Simulation summary

## K3Sr2Ca2Bi3F20 (I41/amd)
r2SCAN meta-GGA results
density: 4.89 g/cm³
E_compound − E_competing phases: 25 meV atom⁻¹
atomisation energy per atom: 4.51 eV/atom